DFT results

A sheet of ScSbSeTe2 was studied in MACE-MPA-0 (machine-learned potential) (remark: without LO-TO splitting), where its highest optical phonon frequency at Γ equals 232 cm^-1.
Within HSE06, a sheet of TiMo3S6Se2 (+3% biaxial strain in its plane) (remark: doubtful: the step to a band edge, which was taken from another method's bands, may not hold here) is found to have a calculated band gap of 0.49 eV.